Computed values

At the HSE06 hybrid DFT level, Ni substituting for Hf in HfSiO4 (space group I4_1/amd, no. 141) (charge -1, spin 3/2, about Cs symmetry, nucleus: Si with 4 O at 1.62 Å, 2.82 Å from the atom with the most spin) shows a net spin on the atom (in its Voronoi cell) of -0.001 electrons, a net s spin on the atom (in its PAW sphere) of -0.002 electrons and a net d spin on the atom (in its PAW sphere) of -0.001 electrons. According to r2SCAN on HSE06 geometries, B on a lattice site complexed with S on a lattice site in diamond-cubic Ge (space group Fd-3m, no. 227) (at the measured lattice, charge 0, spin 1/2, about Cs symmetry, nucleus: Ge with 4 Ge at 2.44 to 2.45 Å, 3.95 Å from the atom with the most spin) has a net spin on the atom (in its Voronoi cell) of 0.038 electrons.